formula & case & theory & remark & initial-state ΔBE(Ga 1s) vs. the Ga mean in the defect-free film [eV] & initial-state Ga 1s core-level shift (CLS) from the same atom's binding energy in the pristine structure [eV] \\
\hline
amorphous InGaZnO4 (cooled at 270 K/ps) & Ga atom (bonded to 4 O; 3.16 Å from the defect) at an O vacancy holding one H (charge -1; as H on metal; the missing O was bonded to 2 In and 1 Zn; nearest metals In at 1.9 Å, In at 2.0 Å, In at 2.6 Å, Ga at 3.2 Å and Ga at 3.3 Å) & DFT-r2SCAN & not checked against measurements; a learned potential made the glass; metals trap two of the electrons, and in HSE06 such forms are almost never as stable as charge +1; includes a lasting rearrangement of the glass; without the cell's charged background, about 0.2 eV higher per unit of positive charge; with the core hole its sign may differ & 0.24 & 0.24 \\
amorphous Ga2O3 & Ga atom (bonded to 4 O; 3.59 Å from the defect) at an O vacancy holding two H (charge +2; as one H on metal and a hydroxyl; the missing O was bonded to 4 Ga; nearest metals Ga at 1.8 Å, Ga at 2.1 Å, Ga at 2.2 Å, Ga at 2.4 Å and Ga at 3.3 Å) & DFT-r2SCAN & not checked against measurements; a learned potential made the glass; without the cell's charged background, about 0.2 eV higher per unit of positive charge; with the core hole its sign may differ & 0.18 & -0.08 \\
non-crystalline In–Ga–Zn oxide with [In]:[Ga]:[Zn] = 1:3:2 & Ga atom (bonded to 5 O; to 4 O without the defect; 2.35 Å from the defect) at interstitial H (charge +1; as a hydroxyl; nearest metals Ga at 2.4 Å, Zn at 2.6 Å, In at 2.6 Å, Ga at 2.7 Å and Zn at 2.9 Å) & DFT-r2SCAN & not checked against measurements; a learned potential made the glass; without the cell's charged background, about 0.2 eV higher per unit of positive charge; with the core hole its sign may differ & 0.47 & 0.28 \\
non-crystalline In–Ga–Zn oxide with [In]:[Ga]:[Zn] = 1:1:2 & Ga atom (with a share of the trapped electrons; neighbours O at 1.83, 1.85 and 1.87 Å; nearest metal Ga at 2.56 Å; 1.56 Å from the defect) at an O vacancy (charge 0; the missing O was bonded to 1 In and 2 Ga; nearest metals Ga at 1.5 Å, Ga at 1.6 Å, In at 2.3 Å, Zn at 3.1 Å and Ga at 3.4 Å) & DFT-r2SCAN & not checked against measurements; a learned potential made the glass; with the core hole its sign may differ & 0.05 & 0.29 \\
indium gallium oxide (amorphous, 1 In per 5 Ga) & Ga atom (bonded to 4 O; 2.65 Å from the defect) at an O vacancy (charge +2; the missing O was bonded to 3 Ga; nearest metals Ga at 2.1 Å, Ga at 2.6 Å, Ga at 2.7 Å, Ga at 3.1 Å and Ga at 3.4 Å) & DFT-r2SCAN & not checked against measurements; a learned potential made the glass; includes a lasting rearrangement of the glass; without the cell's charged background, about 0.2 eV higher per unit of positive charge; with the core hole its sign may differ & 0.30 & 0.06 \\
indium gallium oxide (amorphous, 1 In per 2 Ga) & Ga atom (bonded to 5 O; 3.74 Å from the defect) at interstitial H (charge -1; as H on metal; nearest metals In at 1.9 Å, In at 1.9 Å, Ga at 2.7 Å, Ga at 2.8 Å and Ga at 3.3 Å) & DFT-r2SCAN & not checked against measurements; a learned potential made the glass; usually not the lowest form at this charge; without the cell's charged background, about 0.2 eV higher per unit of positive charge; with the core hole its sign may differ & -0.03 & -0.05 \\